DFT results

When SiMe3(NEt2) adsorbed on amorphous Al2O3 with 7.2 OH per nm² (coverage 0.90 per nm², intact) is calculated with ωB97M-V//r2SCAN+rVV10 (remark: not checked against measurements; one small patch, and a learned potential made the glass; the surface is metastable, as it has a lower form), the energy of adsorption, negative when adsorption is favorable is -1.11 eV.